DFT results

1. gaseous SrBr, name: strontium monobromide: ωB97M-V//ωB97X-D3(BJ) Sr 5s character of the added electron's orbital in the geometry-optimised anion 87 %, fraction of the relaxed anion's excess-electron orbital outside the occupied free-atom shells 9 %, root-mean-square orbital radius r_rms of the excess electron (relaxed anion) 2.9 Å
2. gaseous Sr(O2CH)2, name: bis(formato)strontium: ωB97M-V//ωB97X-D3(BJ) Sr 5s character of the added electron's orbital in the geometry-optimised anion 54 %, fraction of the relaxed anion's excess-electron orbital outside the occupied free-atom shells 42 %, root-mean-square orbital radius r_rms of the excess electron (relaxed anion) 3.3 Å